{"formula": "Ir2Te3Se3", "sg": "Pmn2_1", "xc": "r²SCAN+rVV10", "theoretical density [g/cm³]": 9.04, "E_compound − E_competing phases [meV per atom]": -3, "cohesion energy [eV/atom]": 4.13}
{"formula": "Cs2GeSe3", "sg": "C2/m", "xc": "r²SCAN+rVV10", "theoretical density [g/cm³]": 4.31, "E_compound − E_competing phases [meV per atom]": -33, "cohesion energy [eV/atom]": 3.36, "measured": "Cs2GeSe3 (monoclinic): density = 4.248 g/cm³ (X-ray density)"}
{"formula": "CoNiAs", "sg": "Amm2", "xc": "r2SCAN", "theoretical density [g/cm³]": 8.73, "E_compound − E_competing phases [meV per atom]": 112, "cohesion energy [eV/atom]": 4.19, "density of states at the Fermi energy [per eV per atom]": 0.34}
{"formula": "CsTa3TeSe2S3", "sg": "Amm2", "xc": "r2SCAN", "theoretical density [g/cm³]": 6.15, "E_compound − E_competing phases [meV per atom]": 19, "cohesion energy [eV/atom]": 5.22, "density of states at the Fermi energy [per eV per atom]": 0.51}
{"formula": "Lu3Cu2ZnN", "sg": "Fd-3m", "xc": "r2SCAN", "theoretical density [g/cm³]": 10.58, "E_compound − E_competing phases [meV per atom]": 56, "cohesion energy [eV/atom]": 4.63, "density of states at the Fermi energy [per eV per atom]": 0.47}
{"formula": "La4Y2O9", "sg": "C2/m", "xc": "r2SCAN", "theoretical density [g/cm³]": 6.29, "E_compound − E_competing phases [meV per atom]": 34, "cohesion energy [eV/atom]": 7.01}
{"formula": "La4CuSb4", "sg": "P42/nmc", "xc": "r2SCAN", "theoretical density [g/cm³]": 6.42, "E_compound − E_competing phases [meV per atom]": 38, "cohesion energy [eV/atom]": 4.63, "density of states at the Fermi energy [per eV per atom]": 0.29}
{"formula": "VNi14Si", "sg": "Pmmm", "xc": "r2SCAN", "theoretical density [g/cm³]": 8.77, "E_compound − E_competing phases [meV per atom]": 64, "cohesion energy [eV/atom]": 4.76, "density of states at the Fermi energy [per eV per atom]": 1.12}
{"formula": "BiSbO4(OH)2", "sg": "P1", "xc": "r²SCAN+D4", "theoretical density [g/cm³]": 6.04, "E_compound − E_competing phases [meV per atom]": 188}
{"formula": "W2NiPt3", "sg": "Pmm2", "xc": "r2SCAN", "theoretical density [g/cm³]": 19.31, "E_compound − E_competing phases [meV per atom]": 9, "cohesion energy [eV/atom]": 6.55, "density of states at the Fermi energy [per eV per atom]": 0.55}
{"formula": "Pb5Bi4Te5", "sg": "Imm2", "case": "spin polarization neglected", "xc": "r²SCAN+rVV10", "theoretical density [g/cm³]": 8.63, "cohesion energy [eV/atom]": 3.05}
{"formula": "gallium orthoborate (GaBO3)", "sg": "C2/c", "xc": "r2SCAN", "theoretical density [g/cm³]": 3.91, "E_compound − E_competing phases [meV per atom]": 98, "cohesion energy [eV/atom]": 5.76}
{"formula": "Ba3Pd2", "sg": "Pnnm", "xc": "r2SCAN", "theoretical density [g/cm³]": 5.63, "E_compound − E_competing phases [meV per atom]": 28, "cohesion energy [eV/atom]": 3.34, "density of states at the Fermi energy [per eV per atom]": 0.43}
{"formula": "Ba6Ti4O13(O2)", "sg": "Pmma", "xc": "r²SCAN+rVV10", "theoretical density [g/cm³]": 6.02, "cohesion energy [eV/atom]": 6.31}
{"formula": "Na2TiMo3N6", "sg": "P6_3/mcm", "xc": "r2SCAN", "theoretical density [g/cm³]": 6.49, "cohesion energy [eV/atom]": 5.25, "density of states at the Fermi energy [per eV per atom]": 0.007}
{"formula": "LiScZr11O23", "sg": "P1", "xc": "r2SCAN", "theoretical density [g/cm³]": 5.55, "E_compound − E_competing phases [meV per atom]": 54, "cohesion energy [eV/atom]": 7.30}
{"formula": "SnGe3Se4", "sg": "Pm", "xc": "r²SCAN+rVV10", "theoretical density [g/cm³]": 5.52, "E_compound − E_competing phases [meV per atom]": 31, "cohesion energy [eV/atom]": 3.56}
{"formula": "BiNb3O9", "sg": "P2_1/m", "xc": "r2SCAN", "theoretical density [g/cm³]": 6.27, "E_compound − E_competing phases [meV per atom]": 13, "cohesion energy [eV/atom]": 6.23}
{"formula": "Sr3Ir5Te13", "sg": "C2/m", "xc": "PBEsol", "theoretical density [g/cm³]": 8.21, "E_compound − E_competing phases [meV per atom]": 97, "density of states at the Fermi energy [per eV per atom]": 0.50}
{"formula": "Zr2TaSi2", "sg": "P4/mbm", "xc": "PBEsol", "theoretical density [g/cm³]": 8.09, "E_compound − E_competing phases [meV per atom]": -14, "density of states at the Fermi energy [per eV per atom]": 0.37}
{"formula": "Mn4Al5Bi", "sg": "P4/nmm", "xc": "r2SCAN", "theoretical density [g/cm³]": 5.68, "cohesion energy [eV/atom]": 3.55, "density of states at the Fermi energy [per eV per atom]": 0.346}
{"formula": "ScZn3As3", "sg": "P63mc", "xc": "r2SCAN", "theoretical density [g/cm³]": 5.48, "E_compound − E_competing phases [meV per atom]": 30, "cohesion energy [eV/atom]": 3.02}
{"formula": "TiNbN2", "sg": "P6_3/mmc", "xc": "r2SCAN", "theoretical density [g/cm³]": 6.94, "E_compound − E_competing phases [meV per atom]": 42, "cohesion energy [eV/atom]": 6.76, "density of states at the Fermi energy [per eV per atom]": 0.54}
{"formula": "C4HB3N3", "sg": "R-3m", "xc": "r²SCAN+rVV10", "theoretical density [g/cm³]": 2.48, "E_compound − E_competing phases [meV per atom]": 28, "cohesion energy [eV/atom]": 6.81}